Calculated properties

## SiO2 on Si(001) under 1.5% biaxial tension, Si dangling bond (backed by three Si, a centre of the Pb family) (charge 0; spin moment 1 μB; 0.9 Å into the Si from the interface; nearest its centre are Si at 0.0 Å, Si at 2.3 Å and Si at 2.3 Å) in a stack
PBEsol on HSE06 geometries results
remark: atoms' shifts narrowly missed their lab check; one small model of the interface
defect-induced Si 2p XPS binding energy shift in the initial-state approximation, averaged over 3 atoms located 3.8 Å from the center of the defect: 0.02 eV
defect-induced initial-state O 1s core-level shift for one atom 3.8 Å from the defect center: 0.01 eV
defect-induced Si 2p XPS binding energy shift in the initial-state approximation, averaged over 2 atoms located 3.9 Å from the center of the defect: 0.00 eV
defect-induced initial-state Si 2p core-level shift for one atom 4.1 Å from the defect center: 0.00 eV
defect-induced O 1s XPS binding energy shift in the initial-state approximation, averaged over 2 atoms located 4.2 Å from the center of the defect: -0.01 eV
defect-induced initial-state Si 2p core-level shift for one atom 4.3 Å from the defect center: 0.00 eV

## HfO2/SiO2 on Si(110), Si dangling bond (backed by three Si, a centre of the Pb family) (charge 0; spin moment 1 μB; 0.8 Å into the Si from the Si/SiO2 interface at the channel's upper face; nearest its centre are Si at 0.0 Å, Si at 2.3 Å and Si at 2.3 Å) in a stack
PBEsol on HSE06 geometries results
remark: atoms' shifts narrowly missed their lab check; one small model of the interface
defect-induced initial-state Si 2p core-level shift for one atom 0.0 Å from the defect center: 0.14 eV
defect-induced Si 2p XPS binding energy shift in the initial-state approximation, averaged over 3 atoms located 2.3 Å from the center of the defect: 0.02 eV
defect-induced initial-state O 1s core-level shift for one atom 3.2 Å from the defect center: 0.00 eV
defect-induced initial-state O 1s core-level shift for one atom 3.3 Å from the defect center: 0.00 eV
defect-induced initial-state Si 2p core-level shift for one atom 3.6 Å from the defect center: 0.03 eV
defect-induced O 1s XPS binding energy shift in the initial-state approximation, averaged over 2 atoms located 3.7 Å from the center of the defect: -0.01 eV

## model 4 of the polar SiO2/4H-SiC interfaces, C dangling bond (backed by three C, a C on a Si site of the top layer) (charge +1; 1.2 Å into the 4H-SiC from the interface at the Si face (0001) of 4H-SiC; nearest its centre are C at 0.0 Å, C at 1.5 Å and C at 1.5 Å) in a stack
PBEsol on HSE06 geometries results
remark: atoms' shifts narrowly missed their lab check; one small model of the interface
defect-induced Si 2p XPS binding energy shift in the initial-state approximation, averaged over 2 atoms located 3.1 Å from the center of the defect: 0.56 eV
defect-induced C 1s XPS binding energy shift in the initial-state approximation, averaged over 3 atoms located 3.6 Å from the center of the defect: 0.42 eV